[OFR2] alpha-rubidium azide (space group I4/mcm, tetragonal): volume = 18.1 Å³ per atom